Computed values

formula & space group & system & functional & average distance d_avg from Sr to the 8 nearest atoms [angstrom] & average distance d_avg from Ba to the 8 nearest atoms [angstrom] \\
\hline
monoclinic BaSrO₄ & No. 12 & (1+1) SL & HSE06 hybrid DFT & 2.627 & 2.742 \\